Simulation summary

Crystal & Space group & System & Theory & Remark & Result & experiment \\
\hline
BaNiSb & P213 & - & MACE-MPA-0 (machine-learned potential) & without LO-TO splitting & maximum zone-center phonon frequency (no LO-TO splitting) 201 1/cm & - \\
La2IrRhB2N2 & P-4m2 & (001) surface, 15.0 Å film & HSE & - & calculated E$_{gap}$ 0.00 eV & - \\
hexagonal Gd$_2$O$_2$S & - & (10-11) surface plane, 8.9-Å-thick slab & MACE-MPA-0 (machine-learned potential) & - & specific surface energy 1.48 J m-2 & - \\
La2Ni3P4 & P-4m2 & Co substituting for Ni (site 3 of 3), 1 in 12 & MACE-MPA-0 (machine-learned potential) & - & energy of substitution 0.33 eV & - \\
alpha-Ga$_2$O$_3$ & - & Co substitutional on Ga, 1 of 16 replaced & HSE & - & calculated widest gap in the density of states around E$_F$ 4.684 eV; calculated HOMO-LUMO gap 4.684 eV & undoped Ga2O3 (α, corundum, R-3c): band gap = 5.1 eV \\
LaIr2CoAl4 & R-3m & neutral Al vacancy (4-fold site), 32-atom cell, from the pure elements & LDA & doubtful: it includes the strain energy of another functional's geometry & E$_{form}$ 2.95 eV & - \\
NbPtS4 & P2/m & - & PBEsol+DMFT & - & largest long-lived d-shell local moment in the paramagnetic state 0.363 μ_B; highest instantaneous on-site magnetic moment of the d electrons 1.684 μ_B; quasiparticle mass renormalisation 1.219 & - \\
Fr2PtI6 & - & (111) film, about 13 Å thick (on the ordered crystal's own axes), with Cs for the outermost Fr & GGA-PBEsol & - & calculated E$_{gap}$ 0.72 eV & - \\
Ca3 N2 & P-3m1 & (11-20) surface plane, 5.8-Å-thick slab & GGA-PBEsol & - & specific surface energy 1.25 J m-2 & - \\
Pt4 Rh3 Ru2 & C2/m & - & GGA-PBEsol & without LO-TO splitting & maximum zone-center phonon frequency (no LO-TO splitting) 233 1/cm & - \\
Hf1 S4 W1 & P2$_1$ & (001) surface plane, 11.7-Å-thick slab & WC & doubtful: it includes the strain energy of another functional's geometry & specific surface energy 0.77 J m-2 & - \\
Au4 In3 Sb2 Sn3 & Cm & neutral Sb-on-Au antisite defect (next to 5 In and 3 Sb), calculated in a cell of 36 atoms & r²SCAN & - & mean radial displacement of the defect's first coordination shell (positive outward) 0.187 Å; maximum atomic displacement in the host lattice 0.363 Å & - \\
Bi1 Ga1 Sb2 Te6 & P1 & Se substitutional on Te (site 2 of 6), 1 of 18 replaced & r2SCAN+rVV10 & doubtful: the cells may differ in a second way, such as a distortion that only some of them made, so their differences needn't come from the stated change & electronic DOS in a window of about ±0.4 eV centered on the Fermi energy 0.065 states/eV per atom & - \\
Fe1 La2 Li1 O6 & R-3 & In substitutional on Fe, 1 of 4 replaced & PBEsol+U & not the ground state & net spin magnetization integrated over the cell 9.058 μ_B; largest on-site spin moment 2.855 μ_B & - \\
Mn1 Rh3 Zn4 & P4/mmm & - & r²SCAN & - & electronic DOS in a window of about ±0.4 eV centered on the Fermi energy 0.450 states/eV per atom; spin polarization ratio near the Fermi energy -12.41 %; largest on-site spin moment 3.961 μ_B & - \\
Pd8 Se1 Te1 & C2 & - & r²SCAN & - & electronic DOS in a window of about ±0.4 eV centered on the Fermi energy 0.692 states/eV per atom & - \\